| Compound | Theory | Remark | 0 K thermochemical threshold energy [eV] |
|---|---|---|---|
| gas-phase dissociative electron attachment e⁻ + SiMe2(OMe) → SiMe2 + OCH3⁻ | r²SCAN-D4//ωB97X-D3(BJ) | not checked against measurements | 2.46 |
| electron-impact cracking of Hf(SH)$_{3}$ gas to Hf(SH)$_{2}$⁺ + SH + 2e⁻ | CCSD(T)//ωB97X-D3(BJ) | not checked against measurements | 11.05 |